DFT results

compound & symmetry & case & functional & remark & result & lab value \\
\hline
MgZrPdZn & F-43m & - & RPA@r2SCAN & doubtful: it includes the strain energy of another functional's geometry & formation energy -0.48 eV atom⁻¹ & - \\
MnFe$_{3}$Al$_{4}$ & P4/mmm & - & DFT (PBEsol) & without LO-TO splitting & maximum zone-center phonon frequency (no LO-TO splitting) 356 cm^-1 & - \\
C$_{20}$Br$_{14}$N$_{4}$ & P-1 & at 3 GPa & HSE06+D3 & - & electron effective mass 1.52 m0 & - \\
1T-MnTe$_{2}$ & P-3m1 & - & vdW-DF-cx & - & formation energy -0.15 eV atom⁻¹ & MnTe2 (Pa-3): formation enthalpy -30 kcal/mol (298 K) \\
SO$_{2}$ & P2$_{1}$ & - & HSE06+D3 & - & computed band gap E$_{g}$ 4.42 eV & - \\
epsilon-Bi$_{2}$O$_{3}$ & - & +2% uniaxial strain along [100], other dimensions held & r2SCAN meta-GGA & - & median ħω of optical transitions 6.361 eV & - \\
LaCuSb$_{2}$O$_{7}$Cl & P4/mmm & at 12 GPa & WC & - & spin polarisation near the Fermi level -10.92 %; largest local spin magnetic moment μ$_{spin}$ 0.312 μB & - \\
BaAgCuBi$_{2}$ & P4/nmm & - & AM05 & - & formation energy -0.38 eV atom⁻¹ & - \\